{"formula": "NbMoSn2S8 (niobium molybdenum tin sulfide)", "sg": "C2/m, monoclinic", "xc": "r2SCAN meta-GGA", "N(E) within ~0.4 eV of EF [states/eV per atom]": 0.427}
{"formula": "WAlO4", "sg": "Immm", "case": "at 20 GPa", "xc": "WC", "remark": "doubtful: the cells may differ in a second way, such as a distortion that only some of them made, so their differences needn't come from the stated change", "N(E) within ~0.4 eV of EF [states/eV per atom]": 0.464}
{"formula": "BrFeO2", "sg": "C2/m, monoclinic", "xc": "optPBE-vdW", "N(E) within ~0.4 eV of EF [states/eV per atom]": 0.846, "maximum local spin moment [μB]": 3.681}
{"formula": "UVC2", "sg": "Pnma", "case": "+1.5% uniaxial strain along [001]", "xc": "rMS-RPBEl", "N(E) within ~0.4 eV of EF [states/eV per atom]": 0.957}
{"formula": "intermetallic ZrRuCoGa", "sg": "P42/mmc, tetragonal", "xc": "DFT (PBEsol)", "N(E) within ~0.4 eV of EF [states/eV per atom]": 0.389, "relative energy E_rel (reference: F-43m ordering) [meV per atom]": 2.231}
{"formula": "intermetallic SrCu4Sn2", "sg": "I4/mcm, tetragonal", "case": "-1.2% biaxial strain in the (001) plane", "xc": "HSE06 hybrid DFT", "N(E) within ~0.4 eV of EF [states/eV per atom]": 0.230, "strain energy per atom [meV per atom]": 1.905, "half-trace of the in-plane stress tensor (compression negative) [GPa]": -1.391}
{"formula": "TiV3Co4Ge4 (titanium vanadium cobalt germanide)", "sg": "Pm, monoclinic", "xc": "r2SCAN meta-GGA", "N(E) within ~0.4 eV of EF [states/eV per atom]": 0.763}
{"formula": "Zr2Nb3CrN6 (zirconium niobium chromium nitride)", "sg": "P3m1, trigonal", "case": "spins ferromagnetic", "xc": "WC", "N(E) within ~0.4 eV of EF [states/eV per atom]": 0.411, "spin polarization around the Fermi energy [%]": -4.40, "maximum local spin moment [μB]": 1.828}
{"formula": "NiPtTe10 (nickel platinum telluride)", "sg": "C2/m, monoclinic", "case": "+2% biaxial strain in the (001) plane, other dimensions held", "xc": "DFT (PBEsol)", "N(E) within ~0.4 eV of EF [states/eV per atom]": 0.448, "strain energy per atom [meV per atom]": 8.452, "half-trace of the in-plane stress tensor (compression negative) [GPa]": 2.282}
{"formula": "NbW3S7Te", "sg": "P3m1", "xc": "r2SCAN+D3(BJ)", "N(E) within ~0.4 eV of EF [states/eV per atom]": 0.212}
{"formula": "intermetallic Ca3HfRh8", "sg": "P3m1, trigonal", "xc": "r2SCAN meta-GGA", "N(E) within ~0.4 eV of EF [states/eV per atom]": 0.755}
{"formula": "NiAu2", "sg": "Cmmm", "case": "Cmmm order", "xc": "SCAN", "remark": "doubtful", "N(E) within ~0.4 eV of EF [states/eV per atom]": 1.039}